DFT results

Crystal, Space group, Case, Theory, Remark, Result
monoclinic HfO2, P21/c, "Sc on Hf's site next to interstitial Cu, charge +1, spin 1/2, about C1 symmetry, nucleus: O with 1 Cu at 1.91 Å, 2 Hf at 2.11 to 2.18 Å and 1 Sc at 2.21 Å, 1.91 Å from the atom with the most spin", r2SCAN on HSE06 geometries, -, quadrupole coupling eQVzz/h of ¹⁷O -3.64 MHz; net spin on the atom (in its Voronoi cell) 0.102 electrons
clean Pt(111), -, "F atom (in F5Mo; bonded to Mo; one of 5 alike) of the adsorbed product of the step MoF6 → MoF5* + F*, coverage 0.94 × 10¹⁴ cm⁻²", r2SCAN+rVV10, the program warned about the relaxation's electronic state; the product may have lower forms, bond length F-Mo 1.84 Å; height above the adsorbate-free surface's top heavy atom 4.4 Å
cubic Y2O3, Ia-3, "Ca on Y's site next to Zr on Y's site, charge +1, spin 1/2, on the Y site with 6 O at a mean 2.28 Å and the Y site with 6 O at a mean 2.28 Å, about C1 symmetry, nucleus: Y with 6 O at 2.17 to 2.54 Å, 2.54 Å from the atom with the most spin", r2SCAN on HSE06 geometries, the isotropic part lacks core polarization, isotropic ⁸⁹Y hyperfine coupling a 7.96 MHz; axial ⁸⁹Y hyperfine coupling b (A∥ = a + 2b) -1.81 MHz
B atom dissolved interstitially in amorphous Ti38B25N37, -, "relaxed from the largest voids, site-averaged", RPBE on r2SCAN geometries, not checked against measurements; a learned potential made the glass, solution energy (against bulk B) 0.40 eV
SiO2/4H-SiC stack with (0001) and (000-1) interfaces (model 4), -, "C atom (bonded to 3 Si at 1.88 to 1.90 Å and 1 P at 1.89 Å; bonded to the added P; 1.3 Å into the 4H-SiC from the interface at the Si face (0001) of 4H-SiC) at a C dangling bond (backed by three C, a C on a Si site of the top layer) with P in place of the C (charge 0; 0.6 Å into the 4H-SiC from the interface at the Si face (0001) of 4H-SiC) in a stack", HSE06 ΔSCF, atoms' shifts narrowly missed their lab check; one small model of the interface, core-level C 1s binding-energy shift (relative to the same atom without the defect) -0.29 eV
"wet-etch step in which water, helped by H3PO4, breaks the Si-Si bond of SiH(OH)-Si on an edge of a ten-atom silicon cluster terminated by H (cluster model of the (100) Si face)", -, "3 extra explicit H2O, [etchant] = 1 M, associative pathway", ωB97M-V/SMD//B3LYP-D4, this method missed its lab check; the change with temperature is unreliable, "Gibbs energy barrier at 80 °C (largest rise from the reactants or any minimum reached first) 105.8 kJ/mol; log10 of the Eyring rate per bond in s⁻¹ (80 °C, 1 mol/L of etchant) -2.8; Gibbs energy barrier at 160 °C (largest rise from the reactants or any minimum reached first) 124.0 kJ/mol; log10 of the Eyring rate per bond in s⁻¹ (160 °C, 1 mol/L of etchant) -2.0"
B4 ZnO, -, "N_O–Ga_Zn, charge +1, spin 1/2, about Cs symmetry, nucleus: O with 1 Ga at 1.88 Å and 3 Zn at 2.02 to 2.04 Å, 3.03 Å from the atom with the most spin", PBEsol on HSE06 geometries, -, isotropic ¹⁷O hyperfine coupling a -0.16 MHz; axial ¹⁷O hyperfine coupling b (A∥ = a + 2b) -2.09 MHz; quadrupole coupling eQVzz/h of ¹⁷O -1.75 MHz; net spin on the atom (in its Voronoi cell) 0.011 electrons
"(Mg, Hf) co-doped layered hexagonal GaN with 16.7% Mg and 16.7% Hf on the cation sites, layers held flat", -, "epitaxial constraint: wurtzite-phase (0001), biaxial strain 0%, single quasirandom configuration, Ga32Mg8Hf8N48", r2SCAN+rVV10, -, mean Bader charge of Ga 1.68 e; mean Bader charge of Mg 1.70 e; mean Bader charge of Hf 2.34 e; mean Bader charge of N -1.79 e
first intermediate in the aqueous cleavage of the Sn-O bond of SnF3-OSi(OH)3 (a cluster model of a silicate of Sn) by F⁻, -, "3 further explicit waters, etchant at 1 mol/L, a path on which the metal first binds the new group; at this point: with the bond whole and a new group other than water on the metal", ωB97M-V/SMD//B3LYP-D4, -, Sn-O Wiberg bond order (bond to the leaving group) 0.55; intrinsic atomic orbital charge on the central Sn 2.11 e; intrinsic atomic orbital charge on the leaving O -1.06 e
BN, "F-43m, #216", "B_i center, total magnetization (μB): 1 for q = +2, 0 for q = +1", DFT-HSE06, "one charge is never the lowest (negative U); one vibration describes it poorly; such barriers missed their lab check, and real ones can be far lower", classical capture barrier from the configuration-coordinate curves (hole capture at charge +1) 0.00 eV
"rearranged form of fluorinated α-Al2O3(1-102), with terminal F and bridging F, after replacing 2.5 O per nm² by 2 F each", -, "reaction O(surface) + 2 HF(g) → 2 F(surface) + H2O(g), 1.22 nm² cell", rev-vdW-DF2//r2SCAN+rVV10, "not checked against measurements; a rebuilt layer, which a real surface needn't reach", mean reaction energy (from zero up to this coverage) -1.65 eV; mean reaction energy (from 1.6 per nm² up to this coverage) -1.52 eV
one niobium atom incorporated on the silicon sublattice of Ti5Si3 at 5.1 Å below the Si/Ti-terminated (0001) face, -, -, r2SCAN+rVV10 on rescaled rev-vdW-DF2 geometries, the same calculation in rev-vdW-DF2 missed its lab check on pure metals; the slab may have a lower magnetic state, "substitution energy (Nb taken from solid Nb, Si returned to solid Si) 3.57 eV"